First-principles data

the gas-phase dissociation Mo(O)Me → MoMe + O was studied in r2SCAN-D4//ωB97X-D3(BJ) (remark: not checked against measurements), where its bond dissociation energy at 0 K equals 6.09 eV.
Within PBEsol ΔSCF on HSE06 geometries, a Si atom (bonded to 4 O at 1.60 to 1.63 Å; 5.8 Å into the amorphous SiO2 from the interface) in a stack of SiO₂ film on the Si(111) substrate (remark: atoms' shifts narrowly missed their lab check; one small model of the interface; the frozen core made Si's shifts 12% too large in test molecules; includes this model's interface dipole) is found to have a core-level Si 2p binding-energy shift (relative to the mean line inside the Si) of 3.63 eV, an initial-state part of the Si 2p shift (relative to the mean line inside the Si) of 1.26 eV and a final-state (screening) part of the Si 2p shift (relative to the mean line inside the Si) of 2.37 eV.
C on Al's site in MgAl2O4 spinel [Fd-3m] was studied in DD-RSH-CAM (remark: the host's gap may be too wide; this method missed its lab check), where its transition level above valence band (+1/0) equals 5.91 eV, its transition level below conduction band (+1/0) equals 3.32 eV, its transition level above valence band (0/-1) equals 6.39 eV and its transition level below conduction band (0/-1) equals 2.85 eV.
Within r2SCAN+rVV10, tetragonal P42/nmc Hf₀.₅Zr₀.₅O₂ with Ga substituting 6.25% of the cation sites and charge-compensating vacancies on 1.56% of the O sites (lattice-matched to the polar phase's (001) plane under 0% biaxial strain, own minimum-energy orientation, cation disorder from a single Hf₁₅Zr₁₅Ga₂O₆₃ SQS) (remark: not checked against measurements; the tetragonal cell is distorted, and is tetragonal only on average) is found to have a mean optical permittivity of 4.83.
SiH₃OCH(CH₃)₂ on the Si-terminated C49-TiSi₂(021) surface (a < c < b) was studied in rev-vdW-DF2 (remark: this method missed its lab check on binding energies), where its harmonic free energy of adsorption at 10 Pa (200 °C) equals 0.72 eV, its harmonic free energy of adsorption at 10 Pa (300 °C) equals 0.98 eV and its harmonic free energy of adsorption at 10 Pa (400 °C) equals 1.24 eV.
Y-substituted HfO₂ in the tetragonal P42/nmc structure (6.25% of cation sites, filled layer by layer in adjacent planes normal to the polar phase's c axis) with charge-balancing vacancies on 1.56% of the O sublattice (unstrained Hf₃₀Y₂O₆₃ supercell) was studied in PBEsol (remark: not checked against measurements), where its shortest edge of the pseudocubic cell equals 5.069 Å, its middle edge of the pseudocubic cell equals 5.074 Å and its longest edge of the pseudocubic cell equals 5.149 Å.
The nearest metal to an H on metal at interstitial H (charge -1) in amorphous 3:2:1 indium-gallium-zinc oxide was studied in HSE06 ΔSCF on r2SCAN geometries (remark: not checked against measurements; a learned potential made the glass; without the cell's charged background, about 0.2 eV higher per unit of positive charge; some sites aren't minima in HSE06; most sites probably have a lower form), where its core-level In 3d binding-energy shift (relative to its element's mean in the defect-free film, mean over 4 sites where that is In) equals -0.34 eV, its core-level In 3d binding-energy shift (relative to its element's mean in the defect-free film, lowest of 4 sites where that is In) equals -0.52 eV and its core-level In 3d binding-energy shift (relative to its element's mean in the defect-free film, highest of 4 sites where that is In) equals 0.03 eV.
Within r2SCAN+rVV10, the reaction [CHO2]* + MoO2Cl2 → Cl* + [CHO2]MoO2Cl at a full inhibitor layer of HCOOH (bound by HCOOH + NH2* → CHO2* + NH3; 4.3 per nm²), less one molecule per cell, on a-Si₃N₄ surface bearing 4.3 NH₂ groups and 4.3 NH groups per nm² (supercell area of 1.16 nm²) (remark: not checked against measurements; an unconfirmed saddle; its edge-sharing tetrahedra may be unusually reactive; one patch of a glass that a learned potential made; the slab has a lower form) is found to have a transition-state energy (relative to the separated reactants) of 0.60 eV and an activation barrier (from the adsorbed state) of 1.74 eV.
The reaction [C5H5N]H* + Hf(NMe2)4 → [C5H5N]Hf(NMe2)3* + HNMe2 (Hf(NMe2)4 = tetrakis(dimethylamido)hafnium) at a full inhibitor layer of pyridine (bound by pyridine + H* → C5H6N*; 1.4 per nm²), less one molecule per cell, on non-crystalline TiO₂ with 4.1 surface OH groups per square nanometer (1.46 nm² supercell, gas pressure 10 Pa) was studied in transition-state theory on optB88-vdW//r2SCAN+rVV10 (remark: not checked against measurements; a higher saddle may lie on the way; from a constrained structure, not a true saddle; one patch of a glass that a learned potential made; with estimated vibrations), where its log10 of the rate constant of the reaction from the adsorbed state in s⁻¹ (250 °C) equals 2.4.
The reaction SnCl4 → SnCl3* + Cl* (opening one of the surface's Si-Si bonds) on H-terminated Si(100)-(2×1), one H per surface dimer atom (1.18 nm² supercell, gas pressure 10 Pa) was studied in transition-state theory on HSE06-D3(BJ)//r2SCAN+rVV10 (remark: r2SCAN+rVV10 missed its lab check on sticking probabilities; other bonds change too; with estimated vibrations), where its log10 of the net rate per site in s⁻¹, ignoring competing reactions (150 °C) equals -9.1, its log10 of the net rate per site in s⁻¹, ignoring competing reactions (250 °C) equals -7.3, its log10 of the net rate per site in s⁻¹, ignoring competing reactions (350 °C) equals -6.1 and its log10 of the net rate per site in s⁻¹, ignoring competing reactions (450 °C) equals -5.4.
The reaction Mg (adatom) + Ga (top layer) → Mg (top layer) + Ga (adatom) (an adatom's exchange into the top layer) on bare GaP(110) surface (surface supercell of 1.25 nm²) was studied in ωB97M-V//r2SCAN+rVV10 (remark: not checked against measurements), where its reaction energy equals 0.23 eV and its reaction energy (to the product, at the best site found) equals -0.40 eV.
Within harmonic transition-state theory on r2SCAN+rVV10//rev-vdW-DF2, decomposition of adsorbed MoO₂(CH₃)I to adsorbed MoO₂I and adsorbed CH₃ on the Mo(110) surface (remark: the same calculation in rev-vdW-DF2 missed its lab check on barriers; a bond is so stretched that an adsorbate may be little more than its pieces; the barrier may be too low, as DFT didn't follow the whole path) is found to have a log10 of the backward rate constant in s⁻¹ (300 °C, per site at unit coverages) of 4.8.
ZrCo₂Si₂ [I4/mmm, no. 139] was studied in PBEsol (remark: not checked against measurements), where its ballistic conductance per area (across the (001) plane) equals 0.775 ×10¹⁵ S/m², its ballistic conductance per area (across the (100) plane) equals 0.518 ×10¹⁵ S/m², its ballistic conductance per area (across the (110) plane) equals 0.505 ×10¹⁵ S/m², its ballistic conductance per area (across the (101) plane) equals 0.563 ×10¹⁵ S/m², its ballistic conductance per area (across the (111) plane) equals 0.533 ×10¹⁵ S/m² and its ballistic conductance per area (mean over all planes) equals 0.615 ×10¹⁵ S/m².
H on O's site in ZnInGaO4 [R3m] (ordered model, (1 Ga + 3 Zn)-coordinated O site, charge +1, no free-carrier scattering, averaged over directions) was studied in HSE06 (partly with r2SCAN force constants) + T-matrix and Boltzmann transport (remark: the same calculation in r2SCAN missed its lab check on dopants that give free carriers; the defect's scattering is probably a little low; the real, disordered material conducts heat much less well), where its lattice thermal conductivity at 300 K (1e17 defects/cm³) equals 25.4 W/(m K), its lattice thermal conductivity at 300 K (1e18 defects/cm³) equals 25.3 W/(m K), its lattice thermal conductivity at 300 K (1e19 defects/cm³) equals 24.6 W/(m K), its lattice thermal conductivity at 300 K (1e20 defects/cm³) equals 20.8 W/(m K) and its lattice thermal conductivity at 300 K (1e21 defects/cm³) equals 13.6 W/(m K).
Within HSE06, Li/Ti co-substituted wurtzite AlN with cation-site fractions of 8.33% Li and 16.7% Ti (zero stress, one Al₃₆Ti₈Li₄N₄₈ special quasirandom structure (SQS)) (remark: the same calculation in r2SCAN+rVV10 missed its lab check) is found to have an optical permittivity perpendicular to c of 4.73 and an optical permittivity along c of 4.97.
the reaction Ni(acac)2* → Ni(acac)* + acac* on Al/Ni-terminated NiAl(110) precovered with 2.4 CH3 per nm² (1.64 nm² cell, acac: acetylacetonate) was studied in rev-vdW-DF2 (remark: this method missed its lab check on clean surfaces' barriers; only an estimate, as no saddle converged; the clean surface's value is doubtful; it binds differently on the clean surface), where its energy of the transition state less that on the clean surface, both relative to the gas equals 0.22 eV.